Within DFT (PBE), ordered CoGa0.5Al0.5 in #123 is found to have a calculated density of 7.566 g/cm^3, a nearest-neighbor distance averaged over all atoms of 2.481 Å, a unit-cell parameter a of 2.870 Å, a c of 5.719 Å and an average distance from the Co site to its 12 nearest neighbors of 2.610 Å.